Calculations on a neutral Si vacancy (site 1 of 5) in SnSi7Ge8 [Pmm2] (32-atom cell) with PBEsol (remark: doubtful) yield a total spin magnetic moment of the cell of 0.102 μB and a highest spin magnetic moment among all atomic sites of 0.009 μB.
Calculations on Sc substituting for Ca (site 3 of 3) in Ca5Ga2N4 [P21/c] (1 in 20) with HISS yield a calculated energy gap between occupied and unoccupied states of 0.000 eV and a highest spin magnetic moment among all atomic sites of 0.035 μB.
Calculations on hydrogen replacing fluorine (4-fold site) in Na2ScAgF6 [R3] (1/24 substitution) with PBEsol yield a substitution energy E_sub of 3.9 eV.
With r²SCAN, we obtain for cobalt replacing copper in ScAgCuIn [F-43m] (1/8 substitution) a density of states within about 0.4 eV of the Fermi energy of 0.374 states/eV per atom, a spin polarization P close to the Fermi level of -1.02 % and a highest spin magnetic moment among all atomic sites of 1.798 μB.
Calculations on neutral interstitial oxygen in Sc2In2S [R-3m] (35-atom cell, chemical potentials of the pure elements) with SevenNet-0 (machine-learned potential) yield a formation energy of -3.9 eV.
With PBEsol, we obtain for rhodium replacing zinc in ZnAl2O4 spinel (1/8 substitution) a total spin magnetic moment of the cell of 3 μB and a highest spin magnetic moment among all atomic sites of 2.100 μB.
In experiments on bulk In2S3 (β, I41/amd), the band gap is 2.0 eV. With HSE12s, we obtain for the (11-20) ε-In2S3 surface (13.1 Å thick layer) a calculated electronic band gap of 1.5 eV.
Calculations on the (010) CsSnF2Br surface [Cm] (3.6 Å thick layer) with HSE12s yield a conduction band minimum below the vacuum level of 2.2 eV.
With LDA+U, we obtain for CuAgCdSiS2Te2 [C2] (remark: doubtful: it includes the strain energy of another functional's geometry) a Cu2CdSiS2Te2–Ag2CdSiS2Te2 mixing energy (Fmm2 endmembers as reference) of -2.624 meV/atom.
With HSE06, we obtain for the (11-20) Na2Li2CaBi2 surface [R-3m] (7.4 Å thick layer) a surface energy γ of 0.5 J m⁻².
Calculations on YSc2N [R-3m] with HSE06 yield a density of states within about 0.4 eV of the Fermi energy of 0.800 states/eV per atom.
With r²SCAN, we obtain for SrPb2C3O9 [C2] (remark: doubtful: the cell and its end members may not have kept one structure) a PbCO3–SrCO3 mixing energy (R32 endmembers as reference) of -5.071 meV/atom.
With BEEF-vdW, we obtain for nickel replacing gold (9-fold site) in Sr3Mg4Au4 [Immm] (1/12 substitution) a density of states within about 0.4 eV of the Fermi energy of 0.494 states/eV per atom.
With PBEsol, we obtain for a neutral magnesium-on-cobalt antisite defect in tetragonal Mg2CoH5 (32-atom cell, chemical potentials of the pure elements) a formation energy of 4.1 eV.
Calculations on CoNi3 [Imm2] with MEAM (force field) yield a bulk modulus B0 of 203 GPa.
With r²SCAN, we obtain for ordered TiIrSi0.5Ge0.5 [P-6m2] an average volume per atom of 15 Å^3/atom.
With SCAN+rVV10, we obtain for ordered WGe0.75Si1.25 [Amm2] a density of states within about 0.4 eV of the Fermi energy of 0.142 states/eV per atom.
Calculations on ordered Fe3Al0.5In1.5Si3 [P1] with SevenNet-0 (machine-learned potential) yield a bulk modulus B0 of 151 GPa.
With r²SCAN, we obtain for copper replacing tin in Sr2SnO4 [Cmce] (1/4 substitution) a total spin magnetic moment of the cell of 1 μB and a highest spin magnetic moment among all atomic sites of 0.515 μB.
Calculations on ReCr2O6 [P4_2/mnm] with PBEsol yield an E_f of -1.8 eV atom⁻¹.
With HSE06, we obtain for the (001) K2Pd3Te4 surface [Fmmm] (6.7 Å thick layer) a surface energy γ of 0.1 J m⁻².
Calculations on the (001) U2RhC2 surface [I4/mmm] (12.3 Å thick layer) with mBEEF (remark: doubtful: it includes the strain energy of another functional's geometry) yield a surface energy γ of 1.8 J m⁻².
With PBEsol, we obtain for a neutral bismuth-on-antimony antisite defect in BiSbAs2 [Pm] (32-atom supercell) a density of states within about 0.4 eV of the Fermi energy of 0.178 states/eV per atom.
With r²SCAN, we obtain for Ti3WCo2 [P4/mmm] a density of states within about 0.2 eV of the Fermi energy of 0.826 states/eV per atom.